Simulation summary

r2SCAN+rVV10 gives CaBa2Te3 [P-3m1] a mean electron mass of 0.38 m_e. r2SCAN+rVV10 gives C7H14BrNO [P-1] a mean electron mass of 5.70 m_e. r2SCAN+rVV10 predicts that C13H18F3NO4 [P21] has a mean electron mass of 12.00 m_e. DFT (r2SCAN) gives Na2Zn(SO4)2·4H2O [P21/c] a mean electron mass of 0.53 m_e. DFT (r2SCAN) gives ZrBaO3 [R-3] a mean electron mass of 0.70 m_e. r2SCAN+rVV10 gives ThIn2BaCl8 [Pmmm] a mean electron mass of 11.00 m_e. DFT (r2SCAN) gives YScO3 [R-3] a mean electron mass of 1.70 m_e. r2SCAN+rVV10 gives ordered CdSe0.75S0.25 [Pmn21] a mean electron mass of 0.12 m_e. r2SCAN+rVV10 predicts that C23H30O9 [P1] has a mean electron mass of 48.00 m_e. r2SCAN+rVV10 gives OsLiCl6 [C2/m] a mean electron mass of 3.60 m_e. r2SCAN+rVV10 gives Rb2MgSnS4 [I-4] a mean electron mass of 0.47 m_e. r2SCAN+rVV10 predicts that PbTl4Te3 [I4/mcm] has a mean electron mass of 0.11 m_e. r2SCAN+rVV10 predicts that h-BN [P63/mmc] has a mean electron mass of 0.63 m_e. DFT (r2SCAN) predicts that RbAgHfF6 [P-31c] has a mean electron mass of 0.70 m_e. DFT (r2SCAN) predicts that Ag2BaF8 [I-4] has a mean electron mass of 15.00 m_e. DFT (r2SCAN) gives RhTl2NaF6 [Fm-3m] a mean electron mass of 1.20 m_e.